According to SOGGA, monoclinic Ca₂GeS₃ [C2/c] has a directional harmonic mean hole mass ⟨1/mh*⟩⁻¹ of 0.753 m_e and a median optical transition energy of 4.568 eV.
At the DFT (r2SCAN) level, rhombohedral PtNi₂Ge₄ [R-3m] ((0001)-plane biaxial strain: -1.2%) shows a lattice parameter a of 3.771 Å, a c-axis length of 25.59 Å, a crystallographic density Dx of 9.533 g/cm^3, an avg. NN distance rNN of 2.429 Å, a shortest Pt–neighbor distance in the first coordination shell of 2.574 Å and a maximum distance from Pt to its first-shell neighbors of 2.580 Å.
According to MEAM (force field), Ti7Ni6 [R-3m] has an elastic constant C44 of 38.00 GPa, a Poisson's ratio (Hill) of 0.328, a longitudinal wave velocity of the polycrystalline aggregate of 5.834 km s⁻¹, a polycrystalline transverse sound velocity of 2.951 km s⁻¹ and a θD^el of 411.6 K.
At the DFT (r2SCAN) level, W4Cr9 [R-3m] (-1.6% biaxial strain in the (0001) plane) shows a volume of 12.6 Å^3/atom.
According to WC, trigonal ordered In₀.₅Al₂.₅As₂Bi [P3m1] has a DOS within ~0.4 eV of EF of 0.169 states/eV per atom.
At the DFT-PBEsol level, KNaSr2Cl6 [R3] (+0.75% uniaxial strain along [11-20]) shows a volume of 30.5 Å^3/atom.
According to GAM, orthorhombic SeO₂ [Pmc2₁] ((010)-plane biaxial strain: +2%) has a calculated lowest direct band-gap energy E_dir of 3.900 eV.
At the vdW-DF2 level, rhombohedral CdGaBiSe [R3m] shows a compression modulus of 31 GPa.